Computed values

1. WMoO6, sheet: LDA height between the outermost atoms 6.279 Å
2. gallium(II) sulfide, 2D slab, +0.75% in-plane uniaxial strain perpendicular to the shortest lattice vector: PBEsol height between the outermost atoms 4.606 Å, longest distance from Ga to its first shell of neighbours 2.435 Å, transverse strain in the plane -0.180 %
3. SiPH₆F, 2D slab: r2SCAN height between the outermost atoms 3.129 Å, lattice constant a 5.185 Å, mean distance from the Si site to its 3 nearest neighbours 1.479 Å
4. lithium tetraiodogallate, 2D slab: LDA height between the outermost atoms 3.281 Å, lattice constant a 4.001 Å, lattice constant b 6.880 Å, mean distance from the Ga site to its 6 nearest neighbours 2.777 Å
5. WReO6, sheet, +1% biaxial strain in its plane: PBEsol height between the outermost atoms 6.197 Å, longest distance from O to its first shell of neighbours 1.971 Å
6. NbOBrI, 2D slab, under an in-plane biaxial strain of -1.5%: PBE height between the outermost atoms 4.638 Å